Simulation summary

## RbLiMgS2 [I-4m2]
GGA-PBE results
V/N: 23.9 Å³/atom

## La5IrPb3 [P6_3/mcm, No. 193]
GGA-PBE results
crystal density: 8.43 g/cc
E_hull (compound itself excluded from the hull): -22 meV/atom
cohesive energy: 4.81 eV per atom
total density of states (TDOS) at EF: 0.40 per eV per atom

## Na2PdO3 [C2/m, No. 12]
GGA-PBE results
V/N: 11.5 Å³/atom

## LuBiSe3 [Fddd, No. 70]
r2SCAN+rVV10 results
calculated bandgap energy: 1.42 eV